Calculations on the reaction [CH3O3S]* + MoO2Cl2 → Cl* + [CH3O3S]MoO2Cl* at a full inhibitor layer of methanesulfonic acid (bound by MeSO3H → CH3SO3* + ½ H2; 5.6 per nm²) on bare TiN(100) surface (lateral cell area: 1.78 nm²) with optB88-vdW//r²SCAN+rVV10 (remark: not checked against measurements; from a constrained structure, not a true saddle) yield a ΔETS (vs. separated reactants) of 4.11 eV.
Calculations on the reaction C6H5S* + H2 → PhSH + H* at a full inhibitor layer of benzenethiol (bound by PhSH → C6H5S* + ½ H2; 5.4 per nm²) on bare Cu(111) (1.48 nm² cell) with rev-vdW-DF2//r²SCAN+rVV10 (remark: r2SCAN+rVV10 missed its lab check on layers' densities and losses; a higher saddle may lie on the way) yield a ΔETS (vs. separated reactants) of 0.99 eV and a largest local barrier along the path, from an on-path minimum of 0.61 eV.